Crystal & Case & Functional & Result \\
\hline
gaseous NbBr4⁺ & singlet, cation of: niobium tetrabromide & ωB97X-D3(BJ) & Hirshfeld charge on the Nb atom 0.69 e; Hirshfeld charge on each Br atom 0.08 e \\
gaseous NbMe3⁻ & quartet, anion of: trimethylniobium & ωB97X-D3(BJ) & Hirshfeld charge on the Nb atom 0.22 e; Hirshfeld charge on each methyl ligand -0.41 e; Hirshfeld spin population on the Nb atom 2.67; Hirshfeld spin population on each methyl ligand 0.11 \\
gaseous Nb(vinyl)Cl4 & name: tetrachloro(vinyl)niobium & ωB97X-D3(BJ) & Hirshfeld charge on the Nb atom 0.75 e; Hirshfeld charge on the vinyl ligand -0.12 e; least positive Hirshfeld charge on one Cl atom -0.17 e; most positive Hirshfeld charge on one Cl atom -0.15 e \\
gaseous Nb(NMe2)5⁺ & doublet, cation of: pentakis(dimethylamido)niobium & ωB97X-D3(BJ) & Hirshfeld charge on the Nb atom 0.86 e; least positive Hirshfeld charge on one dimethylamido ligand -0.05 e; most positive Hirshfeld charge on one dimethylamido ligand 0.23 e; Hirshfeld spin population on the Nb atom -0.04; lowest Hirshfeld spin population on one dimethylamido ligand 0.00; highest Hirshfeld spin population on one dimethylamido ligand 0.90 \\
gaseous Nb(NMe2)5⁻ & doublet, anion of: pentakis(dimethylamido)niobium & ωB97X-D3(BJ) & Hirshfeld charge on the Nb atom 0.79 e; least positive Hirshfeld charge on one dimethylamido ligand -0.38 e; most positive Hirshfeld charge on one dimethylamido ligand -0.33 e; Hirshfeld spin population on the Nb atom 0.78; lowest Hirshfeld spin population on one dimethylamido ligand 0.01; highest Hirshfeld spin population on one dimethylamido ligand 0.07 \\
gaseous Nb(OEt)2 & name: diethoxoniobium & ωB97X-D3(BJ) & Hirshfeld charge on the Nb atom 0.43 e; Hirshfeld charge on each ethoxo ligand -0.21 e; Hirshfeld spin population on the Nb atom 2.95; Hirshfeld spin population on each ethoxo ligand 0.03 \\
gaseous Nb(vinyl)F4⁻ & doublet, anion of: tetrafluoro(vinyl)niobium & ωB97X-D3(BJ) & Hirshfeld charge on the Nb atom 0.75 e; Hirshfeld charge on the vinyl ligand -0.34 e; least positive Hirshfeld charge on one F atom -0.38 e; most positive Hirshfeld charge on one F atom -0.32 e; Hirshfeld spin population on the Nb atom 0.81; Hirshfeld spin population on the vinyl ligand 0.06 \\
gaseous NbFCl4 & name: tetrachlorofluoroniobium & ωB97X-D3(BJ) & Hirshfeld charge on the Nb atom 0.81 e; Hirshfeld charge on the F atom -0.24 e; least positive Hirshfeld charge on one Cl atom -0.19 e; most positive Hirshfeld charge on one Cl atom -0.12 e \\